crystal  symmetry  theory  result
Nb7Te6  P-1, triclinic  DFT (r2SCAN)  average QTAIM charge of Nb 0.73 e; average QTAIM charge of Te -0.85 e
SrGeTe3  P21/c, monoclinic  r²SCAN+rVV10  m_e* 0.55 mₑ
Mn4Ta2O9  P-3c1, trigonal  r²SCAN+U  V_zz(Ta) 14.0 ×10²¹ V/m²; EFG asymmetry parameter η at the Ta site 0.00; Ta NQCC (absolute value) 1076 MHz; highest zero-field quadrupole resonance frequency of the Ta nuclei 231 MHz
CoPa2MoO8  I-4, tetragonal  hybrid DFT (HSE06)  calculated bandgap 2.77 eV
Pa5PuN6  C2/m, monoclinic  DFT (r2SCAN)  absolute local spin moment on Pu including SOC 4.01 μB; total spin moment (SOC included) 4.28 μB per formula unit
CsTc(SO4)2  P-3, trigonal  DFT (r2SCAN)  electron eff. mass (ab plane) 7.0 mₑ
Zr3C2P  P63/mmc, hexagonal  DFT (r2SCAN)  electron occupation of the 4d subshell per zirconium atom 2.8; electron occupation of the 2p subshell per carbon atom 3.3; occupied C 2p band center relative to the Fermi level -2.92 eV; electron occupation of the 3p subshell per phosphorus atom 3.8; occupied P 3p band center relative to the Fermi level -3.05 eV
K3PbIn3I8  R-3m  r²SCAN+rVV10  volume 44.5 Å3/atom